Simulation summary

formula; case; method; remark; C 1s core-level shift with respect to C bound to 3 H and N in gaseous Zr(NEtMe)4 [eV]
silanol-terminated SiO2 (α-cristobalite, (101) face) with 4.9 single ≡Si–OH sites per nm²; "C atom (in C12H34N4Zr; bonded to 3 H and N; C-N 1.45 Å) of reacted Zr(NEtMe)4 (turned into C12H34N4Zr (with H2 from the slab, on O)), coverage 0.61 per nm²"; PBEsol ΔSCF on r2SCAN+rVV10 geometries; "not checked against measurements; other products may be lower"; 1.17